DFT results

| crystal | symmetry | case | theory | remark | result |
|---|---|---|---|---|---|
| Li4BaCa2Si2N6 | C2/m, No. 12 | - | DD-r2SCANH with spin-orbit coupling | - | calculated bandgap 3.86 eV |
| InAl3Te6 | P31 | - | r2SCAN | - | bulk modulus B0 25 GPa |
| Y2PtSi6 | Cmce | - | r2SCAN | - | net spin moment 0.00 Bohr magnetons per atom |
| In12Ga11Si2P23 | P3m1, No. 156 | - | r2SCANh | - | calculated bandgap 0.60 eV |
| La2SiO3S2 | I4/m, No. 87 | - | PBEsol, at the ground state's structure | - | estimated depth of the Ce³⁺ 5d level below the conduction band edge 0.44 eV |
| BiSc3(BO3)4 | R3, No. 146 | - | derived from HSE06, and from the study of self-trapping (r2SCAN, with the carrier's self-interaction removed), with any spin-orbit correction | - | calculated band gap (including any spin-orbit correction) minus the self-trapped electron level depth 1.70 eV |
| LaTiF7 | P2_1, No. 4 | - | r2SCAN | - | average volume per atom 15.8 Å^3/atom |
| Zn2TlSb2 | I4cm, No. 108 | - | r2SCAN+rVV10 | - | mass per unit volume 7.45 g/cm3; formation energy with respect to competing phases 40 meV per atom; cohesive energy Ec 2.28 eV/atom; N(EF) 0.50 per eV per atom |
| Zr2Ru3OsSi2 | Pn-3m, No. 224 | - | r2SCAN | - | ε∞ (r2SCAN) 26.09 |
| Li2MgHf2N4 | R-3m, No. 166 | - | r2SCAN | - | formation energy per atom -1.49 eV/atom |
| Ag7CrO12 | F-43m | - | r2SCAN | - | mass per unit volume 6.60 g/cm3; cohesive energy Ec 3.30 eV/atom; N(EF) 0.279 per eV per atom |
| CuMgInTe3 | Cm, No. 8 | - | the study of doping limits (r2SCAN+rVV10, against HSE06's band edges) | - | upper limit of the Fermi level under n-type doping, measured down from the CBM 0.51 eV; p-type doping limit above the VBM 0.24 eV |
| KPtP | Pnma, No. 62 | - | PBEsol | - | mass per unit volume 6.65 g/cm3; formation energy with respect to competing phases 134 meV per atom |
| K4Li3Tl2Ga3F18 | R-3m, No. 166 | - | r2SCAN | - | bulk modulus B0 51 GPa |
| Zr3Ti6SbO20 | P1 | - | r2SCAN | - | formation energy per atom -3.25 eV/atom |
| Sr2CaTi3O9 | P4/mmm, No. 123 | - | r2SCAN | - | net spin moment 0.00 Bohr magnetons per atom |
| Li4RhH4 | I4/m | (120) surface | PBEsol | - | surface energy per unit area 0.76 J m⁻² |
| Ba4LaS5 | I4/m, No. 87 | point defect V_S[0] | r2SCAN+rVV10 | - | change in total supercell magnetisation on introducing a vacancy 0.00 Bohr magnetons |
| V4Mo3Tc | Pmmm, No. 47 | - | r2SCAN | - | average volume per atom 14.5 Å^3/atom |
| PdMoO4 | C2/c | - | r2SCAN+U | - | average volume per atom 16.2 Å^3/atom |
| Ba2SrUO6 | P2_1/c, No. 14 | - | HSE06 | - | calculated bandgap 4.24 eV |
| GaAl4Se4S4 | F-43m, No. 216 | - | r2SCAN+rVV10 | - | mass per unit volume 4.08 g/cm3; cohesive energy Ec 4.10 eV/atom; N(EF) 0.51 per eV per atom |
| Co3Rh4Ge | I4/mmm, No. 139 | no spin | r2SCAN | - | mass per unit volume 11.08 g/cm3; cohesive energy Ec 4.88 eV/atom; N(EF) 1.373 per eV per atom |
| H6SiC2P2O6 | R-3 | - | HSE06 | - | calculated bandgap 6.78 eV |
| Ni7Ga2O10 (12-1) | P-1, No. 2 | - | r2SCAN | - | surface energy per unit area 1.11 J m⁻² |
| Ni8GaAl | R-3m, No. 166 | - | r2SCAN | - | largest site-resolved magnetic moment 0.92 Bohr magnetons; spontaneous magnetization 0.37 T; absolute DOS spin polarization at EF 72 %; energy change from FM to the most stable non-FM ordering 13 meV per magnetic atom |
| W5Mo3Se8S16 | C2, No. 5 | - | HSE06+D3 | - | average volume per atom 21.6 Å^3/atom |
| Pm5Si3 | I4/mcm, No. 140 | - | r2SCAN | 4f moments left out; the magnetic order is undecided | net spin moment 0.05 Bohr magnetons per atom |
| Mn2As2O7 | P21/c | - | r2SCAN | - | net spin moment 0.00 Bohr magnetons per atom |
| Mg9Ni7Sn8 (331) | F-43m, No. 216 | no spin | r2SCAN | - | surface energy per unit area 1.01 J m⁻² |
| Cs2NiAl4Si2 | I4/mmm | - | r2SCAN+rVV10 | - | formation energy per atom -0.24 eV/atom |
| LiBiO3 | Pnna | - | r2SCAN | - | mass per unit volume 7.18 g/cm3; formation energy with respect to competing phases 12 meV per atom; cohesive energy Ec 3.81 eV/atom |